{"compound": "La12PdAuIn4", "space_group": "P-62m", "system": "-2.25% biaxial strain in the (0001) plane", "method": "PBEsol", "remark": "doubtful", "energy relative to the unstrained structure [meV/atom]": 4.899}
{"compound": "tetragonal Zr5Ru4In", "space_group": "P4/mmm", "system": "uniaxial strain ε = -2.4% along [100]", "method": "PET-OMAD-S (machine-learned potential)", "energy relative to the unstrained structure [meV/atom]": 7.510, "tension-positive uniaxial stress [GPa]": -5.689}
{"compound": "tetragonal HfPdFeGa", "space_group": "I-4m2", "system": "+1.2% [001]/[110] shear strain", "method": "PET-OMat-S (machine-learned potential)", "energy relative to the unstrained structure [meV/atom]": 0.464, "shear stress τ [GPa]": 0.764}
{"compound": "tetragonal FeIr3Ga2", "space_group": "P4/mmm", "system": "+2% (110) biaxial strain, out-of-plane dimension fixed", "method": "PBEsol", "remark": "doubtful", "energy relative to the unstrained structure [meV/atom]": 17.74}
{"compound": "cubic nickel cobalt sulphide (NiCo2S4)", "space_group": "Fd-3m", "system": "(001)-plane biaxial strain: -2%", "method": "PET-MAD-S 1.6 (machine-learned potential)", "energy relative to the unstrained structure [meV/atom]": 8.437, "mean biaxial stress (tension positive) [GPa]": -4.898}
{"compound": "monoclinic ScTaCoSi2", "space_group": "C2/m", "system": "(010)-plane biaxial strain: +2%", "method": "MACE-MPA-0 (machine-learned potential)", "energy relative to the unstrained structure [meV/atom]": 10.44, "mean biaxial stress (tension positive) [GPa]": 5.510}
{"compound": "Pt2Ag5Au5", "space_group": "Pmmm", "system": "+2% uniaxial strain along [010]", "method": "MACE-MPA-0 (machine-learned potential)", "energy relative to the unstrained structure [meV/atom]": 1.298, "tension-positive uniaxial stress [GPa]": 1.226}
{"compound": "rhombohedral ordered PbS0.5Te0.5", "space_group": "R3m", "system": "(0001)-plane biaxial strain: -0.5%", "method": "SevenNet-l3i5 (machine-learned potential)", "energy relative to the unstrained structure [meV/atom]": 0.284, "mean biaxial stress (tension positive) [GPa]": -0.294}
{"compound": "tetragonal LaPtIn4Ga2", "space_group": "P4/mmm", "system": "(001)-plane biaxial strain: -1.5%", "method": "PET-OMat-S (machine-learned potential)", "energy relative to the unstrained structure [meV/atom]": 2.314, "mean biaxial stress (tension positive) [GPa]": -1.036}
{"compound": "trigonal BaSr2Ti3O9", "space_group": "P-3m1", "system": "(0001)-plane biaxial strain: +0.8%", "method": "rigid-ion Morse (force field)", "energy relative to the unstrained structure [meV/atom]": 1.876, "mean biaxial stress (tension positive) [GPa]": 2.963}
{"compound": "LuB2C2", "space_group": "P4/mbm", "system": "+3% shear strain between [110] and [001]", "method": "PET-MAD-S 1.6 (machine-learned potential)", "energy relative to the unstrained structure [meV/atom]": 1.814, "shear stress τ [GPa]": 1.988}
{"compound": "orthorhombic ordered Mg0.5Zn0.5Te", "space_group": "Pmn21", "system": "+3% strain along [100], no Poisson relaxation", "method": "PBEsol", "energy relative to the unstrained structure [meV/atom]": 4.967, "tension-positive uniaxial stress [GPa]": 1.933}
{"compound": "BiS", "space_group": "P-3m1", "system": "+3.6% shear strain between [1-100] and [0001]", "method": "LDA", "energy relative to the unstrained structure [meV/atom]": 3.707, "shear stress τ [GPa]": 1.296}
{"compound": "orthorhombic HfTiGe2O8", "space_group": "Imm2", "system": "(001)-plane biaxial strain: +0.75%", "method": "BEEF-vdW", "energy relative to the unstrained structure [meV/atom]": 0.999, "mean biaxial stress (tension positive) [GPa]": 2.280}
{"compound": "Mg4SnSiO8", "space_group": "P3m1", "system": "+1% uniaxial strain along [1-100]", "method": "rigid-ion Morse (force field)", "energy relative to the unstrained structure [meV/atom]": -0.405, "tension-positive uniaxial stress [GPa]": -0.833}
{"compound": "K2NiF4-type dicalcium germanate", "space_group": "I4/mmm", "system": "(100)-plane biaxial strain: -0.75%", "method": "rigid-ion Morse (force field)", "energy relative to the unstrained structure [meV/atom]": 1.239, "mean biaxial stress (tension positive) [GPa]": -2.285}
{"compound": "MnCo3Pd", "space_group": "Imm2", "system": "-3.6% biaxial strain in the (010) plane, other dimensions held", "method": "MACE-MPA-0 (machine-learned potential)", "energy relative to the unstrained structure [meV/atom]": 26.80, "mean biaxial stress (tension positive) [GPa]": -10.89}
{"compound": "87R-carborundum", "system": "(0001)-plane biaxial strain: +0.8%", "method": "PBEsol", "energy relative to the unstrained structure [meV/atom]": 2.419, "mean biaxial stress (tension positive) [GPa]": 4.617}
{"compound": "hexagonal BaFe4O7", "space_group": "P63/m", "system": "uniaxial strain ε = +1.5% along [1-100]", "method": "rigid-ion Morse (force field)", "remark": "not the ground state", "energy relative to the unstrained structure [meV/atom]": 1.233, "tension-positive uniaxial stress [GPa]": 2.038}
{"compound": "hexagonal YNi4B", "space_group": "P6/mmm", "system": "(0001)-plane biaxial strain: -0.5%", "method": "SevenNet-l3i5 (machine-learned potential)", "energy relative to the unstrained structure [meV/atom]": 0.525, "mean biaxial stress (tension positive) [GPa]": -1.368}
{"compound": "hexagonal molybdenum(IV) telluride", "system": "+3% [11-20]/[0001] shear strain", "method": "r²SCAN+rVV10", "energy relative to the unstrained structure [meV/atom]": 1.290, "shear stress τ [GPa]": 0.525}
{"compound": "tetragonal Hg2PoTe", "space_group": "P4/mmm", "system": "uniaxial strain ε = +3% along [110]", "method": "HSE12", "remark": "doubtful", "energy relative to the unstrained structure [meV/atom]": 6.036}
{"compound": "ZrTa4Mo", "space_group": "Amm2", "system": "+1.5% biaxial strain in the (010) plane", "method": "EAM (force field)", "energy relative to the unstrained structure [meV/atom]": 5.546, "mean biaxial stress (tension positive) [GPa]": 3.272}
{"compound": "SiGe7", "space_group": "P-4m2", "system": "+3% uniaxial strain along [001]", "method": "AM05", "energy relative to the unstrained structure [meV/atom]": 6.129, "tension-positive uniaxial stress [GPa]": 2.875}
{"compound": "hexagonal Zr3O", "space_group": "P6322", "system": "(11-20)-plane biaxial strain: +3%", "method": "PET-MAD-S 1.6 (machine-learned potential)", "energy relative to the unstrained structure [meV/atom]": 19.94, "mean biaxial stress (tension positive) [GPa]": 5.422}
{"compound": "monoclinic Cu2HgSiSeTe3", "space_group": "Cm", "system": "+3% (100) biaxial strain, out-of-plane dimension fixed", "method": "MACE-MPA-0 (machine-learned potential)", "energy relative to the unstrained structure [meV/atom]": 16.07, "mean biaxial stress (tension positive) [GPa]": 2.896}
{"compound": "rhombohedral caesium hexafluorobromate (CsBrF6)", "space_group": "R-3m", "system": "uniaxial strain ε = -3% along [0001]", "method": "r2SCAN", "energy relative to the unstrained structure [meV/atom]": 1.379, "tension-positive uniaxial stress [GPa]": -0.582}
{"compound": "tetragonal DyCuOSe", "space_group": "P4/nmm", "system": "(100)-plane biaxial strain: -0.75%", "method": "MACE-MPA-0 (machine-learned potential)", "energy relative to the unstrained structure [meV/atom]": 0.846, "mean biaxial stress (tension positive) [GPa]": -1.099}
{"compound": "rock-salt ZnO", "space_group": "Fm-3m", "system": "-1.5% uniaxial strain along [001]", "method": "rigid-ion Morse (force field)", "energy relative to the unstrained structure [meV/atom]": 1.792, "tension-positive uniaxial stress [GPa]": -4.381}
{"compound": "rhombohedral Zr2Ti2Ru3N7", "space_group": "R3m", "system": "(0001)-plane biaxial strain: -1.5%", "method": "PET-MAD-S 1.6 (machine-learned potential)", "energy relative to the unstrained structure [meV/atom]": 7.418, "mean biaxial stress (tension positive) [GPa]": -7.860}
{"compound": "Ta2MoWSi2C6", "space_group": "Cm", "system": "-1.2% biaxial strain in the (001) plane", "method": "SevenNet-l3i5 (machine-learned potential)", "energy relative to the unstrained structure [meV/atom]": 2.775, "mean biaxial stress (tension positive) [GPa]": -2.868}
{"compound": "SrZrO3", "space_group": "Pnma", "system": "+1.2% uniaxial strain along [100]", "method": "PBEsol", "energy relative to the unstrained structure [meV/atom]": 1.275, "tension-positive uniaxial stress [GPa]": 2.499}